At the r2SCAN meta-GGA level, the Cr-Rh compound CrRh4 (I4/mmm) shows an electron occupation of the 3d subshell per chromium atom of 4.9, a centroid of the occupied Cr 3d PDOS (EF = 0) of -2.13 eV, an electron occupation of the 4d subshell per rhodium atom of 8.2 and a centroid of the occupied Rh 4d PDOS (EF = 0) of -3.03 eV.
According to r²SCAN+rVV10, strontium copper cadmium antimonide (Sr3Cu2Cd2Sb4) (P-3m1) has an electron occupation of the 3d subshell per copper atom of 9.9, a VBM-referenced center of mass of the occupied Cu 3d partial DOS of -3.09 eV, an electron occupation of the 4d subshell per cadmium atom of 10, a VBM-referenced center of mass of the occupied Cd 4d partial DOS of -9.58 eV, an electron occupation of the 5s subshell per antimony atom of 1.8 and a VBM-referenced center of mass of the occupied Sb 5s partial DOS of -9.78 eV.
At the r2SCAN meta-GGA level, Cr2Al3 (P4132) shows an electron occupation of the 3d subshell per chromium atom of 5.2, a centroid of the occupied Cr 3d PDOS (EF = 0) of -2.16 eV, an electron occupation of the 3p subshell per aluminum atom of 2.2 and a centroid of the occupied Al 3p PDOS (EF = 0) of -4.07 eV.
At the r2SCAN meta-GGA level, the Ba-Ag-Ga compound BaAgGa11 (C2/m) shows an electron occupation of the 5p subshell per barium atom of 5.9, a centroid of the occupied Ba 5p PDOS (EF = 0) of -13.81 eV, an electron occupation of the 4d subshell per silver atom of 9.7, a centroid of the occupied Ag 4d PDOS (EF = 0) of -5.85 eV, an electron occupation of the 4s subshell per gallium atom of 1.2 and a centroid of the occupied Ga 4s PDOS (EF = 0) of -5.57 eV.
According to r²SCAN+U+rVV10, chromium tin fluoride (CrSn2F6) (P-1) has an electron occupation of the 2p subshell per fluorine atom of 5.6 and a VBM-referenced center of mass of the occupied F 2p partial DOS of -5.85 eV.
According to r2SCAN meta-GGA, the Mg-Co-Ga compound Mg8CoGa2 (C2/m) has an electron occupation of the 3d subshell per cobalt atom of 8.0, a centroid of the occupied Co 3d PDOS (EF = 0) of -2.16 eV, an electron occupation of the 4s subshell per gallium atom of 1.7, a centroid of the occupied Ga 4s PDOS (EF = 0) of -6.37 eV, an electron occupation of the 4p subshell per gallium atom of 3.8 and a centroid of the occupied Ga 4p PDOS (EF = 0) of -2.42 eV.
At the r2SCAN meta-GGA level, the Nb-Mo compound Nb2Mo3 (P4/mmm) shows an electron occupation of the 4d subshell per niobium atom of 4.1, a centroid of the occupied Nb 4d PDOS (EF = 0) of -2.19 eV, an electron occupation of the 4d subshell per molybdenum atom of 5.2 and a centroid of the occupied Mo 4d PDOS (EF = 0) of -2.27 eV.
According to r2SCAN meta-GGA, HfZrB4 (Pmmm) has an electron occupation of the 5d subshell per hafnium atom of 3.0, a centroid of the occupied Hf 5d PDOS (EF = 0) of -4.16 eV, an electron occupation of the 4d subshell per zirconium atom of 3.0, a centroid of the occupied Zr 4d PDOS (EF = 0) of -3.93 eV, an electron occupation of the 2p subshell per boron atom of 2.5 and a centroid of the occupied B 2p PDOS (EF = 0) of -5.13 eV.
According to r2SCAN meta-GGA, AgTaP2O6(P2O7) (P2_12_12_1) has an electron occupation of the 4d subshell per silver atom of 9.9, a VBM-referenced center of mass of the occupied Ag 4d partial DOS of -0.54 eV, an electron occupation of the 5d subshell per tantalum atom of 2.3, a VBM-referenced center of mass of the occupied Ta 5d partial DOS of -6.75 eV, an electron occupation of the 3p subshell per phosphorus atom of 1.0 and a VBM-referenced center of mass of the occupied P 3p partial DOS of -7.00 eV.
At the r2SCAN meta-GGA level, the Yb-Cr-Al compound YbCr4Al8 (I4/mmm) shows an electron occupation of the 3p subshell per aluminum atom of 2.2 and a centroid of the occupied Al 3p PDOS (EF = 0) of -3.49 eV.
According to r2SCAN meta-GGA, the Zr-Ir-Sn compound ZrIr4Sn6 (I-42m) has an electron occupation of the 4d subshell per zirconium atom of 2.8, a centroid of the occupied Zr 4d PDOS (EF = 0) of -2.61 eV, an electron occupation of the 5d subshell per iridium atom of 8.2, a centroid of the occupied Ir 5d PDOS (EF = 0) of -3.44 eV, an electron occupation of the 5s subshell per tin atom of 1.4 and a centroid of the occupied Sn 5s PDOS (EF = 0) of -8.37 eV.
At the r2SCAN meta-GGA level, the Mg-Al-Sn compound Mg4AlSn (P4/mmm) shows an electron occupation of the 3p subshell per aluminum atom of 3.8, a centroid of the occupied Al 3p PDOS (EF = 0) of -1.70 eV, an electron occupation of the 5s subshell per tin atom of 1.7, a centroid of the occupied Sn 5s PDOS (EF = 0) of -7.55 eV, an electron occupation of the 5p subshell per tin atom of 4.5 and a centroid of the occupied Sn 5p PDOS (EF = 0) of -2.15 eV.
According to r2SCAN meta-GGA, Ni3Zn2Sb (P-3m1) has an electron occupation of the 3d subshell per nickel atom of 9.1, a centroid of the occupied Ni 3d PDOS (EF = 0) of -1.95 eV, an electron occupation of the 3d subshell per zinc atom of 10, a centroid of the occupied Zn 3d PDOS (EF = 0) of -7.67 eV, an electron occupation of the 5s subshell per antimony atom of 1.6 and a centroid of the occupied Sb 5s PDOS (EF = 0) of -11.05 eV.
According to r2SCAN meta-GGA, the Hf-V-Pt compound HfVPt6 (P4/mmm) has an electron occupation of the 5d subshell per hafnium atom of 2.9, a centroid of the occupied Hf 5d PDOS (EF = 0) of -4.05 eV, an electron occupation of the 3d subshell per vanadium atom of 3.7, a centroid of the occupied V 3d PDOS (EF = 0) of -2.15 eV, an electron occupation of the 5d subshell per platinum atom of 8.9 and a centroid of the occupied Pt 5d PDOS (EF = 0) of -3.78 eV.
According to r2SCAN meta-GGA, the Y-Zr-Cu compound Y5ZrCu4 (P4/mmm) has an electron occupation of the 4d subshell per yttrium atom of 2.2, a centroid of the occupied Y 4d PDOS (EF = 0) of -1.79 eV, an electron occupation of the 4d subshell per zirconium atom of 3.0, a centroid of the occupied Zr 4d PDOS (EF = 0) of -0.87 eV, an electron occupation of the 3d subshell per copper atom of 9.7 and a centroid of the occupied Cu 3d PDOS (EF = 0) of -3.18 eV.
According to r2SCAN meta-GGA, the Zr-Zn-In compound Zr6Zn2In (Immm) has an electron occupation of the 5p subshell per indium atom of 2.7 and a centroid of the occupied In 5p PDOS (EF = 0) of -2.11 eV.
According to r2SCAN meta-GGA, the Sc-Hf-Ga compound ScHf2Ga9 (P4/mmm) has an electron occupation of the 4p subshell per gallium atom of 2.0 and a centroid of the occupied Ga 4p PDOS (EF = 0) of -4.32 eV.
According to r²SCAN+rVV10, FrPH (P1) has an electron occupation of the 3p subshell per phosphorus atom of 4.0, a VBM-referenced center of mass of the occupied P 3p partial DOS of -2.01 eV, an electron occupation of the 1s subshell per hydrogen atom of 1.1 and a VBM-referenced center of mass of the occupied H 1s partial DOS of -6.36 eV.
At the r2SCAN meta-GGA level, TlAsS2O8 (R-3) shows an electron occupation of the 4p subshell per arsenic atom of 1.4, a VBM-referenced center of mass of the occupied As 4p partial DOS of -6.64 eV, an electron occupation of the 3p subshell per sulfur atom of 1.2, a VBM-referenced center of mass of the occupied S 3p partial DOS of -6.80 eV, an electron occupation of the 2p subshell per oxygen atom of 4.8 and a VBM-referenced center of mass of the occupied O 2p partial DOS of -3.64 eV.
According to r2SCAN meta-GGA, Ti5CrSb2 (I4/mcm) has an electron occupation of the 5p subshell per antimony atom of 3.8 and a centroid of the occupied Sb 5p PDOS (EF = 0) of -3.81 eV.
According to r2SCAN meta-GGA, BaCuCrS3 (Cmcm) has an electron occupation of the 3p subshell per sulfur atom of 5.0 and a VBM-referenced center of mass of the occupied S 3p partial DOS of -3.47 eV.
At the r²SCAN+rVV10 level, C8H14N2O7S2 (P2/c) shows an electron occupation of the 2p subshell per nitrogen atom of 3.2, a VBM-referenced center of mass of the occupied N 2p partial DOS of -4.09 eV, an electron occupation of the 3p subshell per sulfur atom of 3.9 and a VBM-referenced center of mass of the occupied S 3p partial DOS of -2.71 eV.
According to r²SCAN+rVV10, Co2SeS (P2) has an electron occupation of the 3d subshell per cobalt atom of 7.7, a centroid of the occupied Co 3d PDOS (EF = 0) of -2.74 eV, an electron occupation of the 4p subshell per selenium atom of 4.5, a centroid of the occupied Se 4p PDOS (EF = 0) of -4.23 eV, an electron occupation of the 3p subshell per sulfur atom of 4.6 and a centroid of the occupied S 3p PDOS (EF = 0) of -4.82 eV.
According to r2SCAN meta-GGA, the Ta-V-Rh compound Ta2VRh9 (P4/mmm) has an electron occupation of the 5d subshell per tantalum atom of 3.7, a centroid of the occupied Ta 5d PDOS (EF = 0) of -3.41 eV, an electron occupation of the 3d subshell per vanadium atom of 3.7, a centroid of the occupied V 3d PDOS (EF = 0) of -2.38 eV, an electron occupation of the 4d subshell per rhodium atom of 8.2 and a centroid of the occupied Rh 4d PDOS (EF = 0) of -3.12 eV.
According to r²SCAN+rVV10, lanthanum actinium copper selenide (LaAcCuSe4) (P2_1/m) has an electron occupation of the 5f subshell per actinium atom of 0.4, a centroid of the occupied Ac 5f PDOS (EF = 0) of -2.77 eV, an electron occupation of the 4p subshell per selenium atom of 4.6 and a centroid of the occupied Se 4p PDOS (EF = 0) of -3.25 eV.
At the r²SCAN+U+rVV10 level, cesium chromium chloride (Cs2CrCl5) (P4/mmm) shows an electron occupation of the 5p subshell per cesium atom of 6.0, a VBM-referenced center of mass of the occupied Cs 5p partial DOS of -5.95 eV, an electron occupation of the 3d subshell per chromium atom of 4.4, a VBM-referenced center of mass of the occupied Cr 3d partial DOS of -2.05 eV, an electron occupation of the 3p subshell per chlorine atom of 5.6 and a VBM-referenced center of mass of the occupied Cl 3p partial DOS of -1.40 eV.
According to r2SCAN meta-GGA, the Sr-Ag compound Sr3Ag11 (Immm) has an electron occupation of the 4d subshell per silver atom of 9.9 and a centroid of the occupied Ag 4d PDOS (EF = 0) of -4.81 eV.
At the r2SCAN meta-GGA level, the La-Ir-Pd compound La4IrPd (C2/c) shows an electron occupation of the 4d subshell per palladium atom of 9.2 and a centroid of the occupied Pd 4d PDOS (EF = 0) of -3.69 eV.
According to r²SCAN+rVV10, Pb(XeF2)3(AsF6)2 (C2/m) has an electron occupation of the 4p subshell per arsenic atom of 0.9, a VBM-referenced center of mass of the occupied As 4p partial DOS of -5.32 eV, an electron occupation of the 5p subshell per xenon atom of 4.6, a VBM-referenced center of mass of the occupied Xe 5p partial DOS of -2.05 eV, an electron occupation of the 2p subshell per fluorine atom of 5.5 and a VBM-referenced center of mass of the occupied F 2p partial DOS of -2.60 eV.
At the r2SCAN meta-GGA level, the Pd-Pt-Ga compound Pd4Pt4Ga (I4/mmm) shows an electron occupation of the 4p subshell per gallium atom of 2.1 and a centroid of the occupied Ga 4p PDOS (EF = 0) of -4.21 eV.
According to r²SCAN+rVV10, cesium silver cadmium bromide (Cs3Ag2CdBr9) (P-3m1) has an electron occupation of the 4p subshell per bromine atom of 5.6 and a centroid of the occupied Br 4p PDOS (EF = 0) of -1.85 eV.
At the r²SCAN+rVV10 level, barium iridium bromide (Ba4IrBr3) (P2/c) shows an electron occupation of the 5p subshell per barium atom of 5.9, a centroid of the occupied Ba 5p PDOS (EF = 0) of -14.72 eV, an electron occupation of the 5d subshell per iridium atom of 8.8, a centroid of the occupied Ir 5d PDOS (EF = 0) of -2.28 eV, an electron occupation of the 4p subshell per bromine atom of 5.8 and a centroid of the occupied Br 4p PDOS (EF = 0) of -6.10 eV.